First-principles data

180° domain wall on (010) in ferroelectric orthorhombic Pca2_1 HfO2 with La substituted for Hf at the wall, with the tetragonal pattern reversed and the polar layers in register, which is locally Pbca, at +1% biaxial strain across the polar axis, charge -1, defect at (0, 0, 0) of the non-polar parent's cell, one defect per 53 Å² of wall, wall moving with oxygen crossing the cation plane / LDA on r²SCAN+rVV10 geometries (remark: not checked against measurements) / clean-wall barrier for an equal wall area 0.855 eV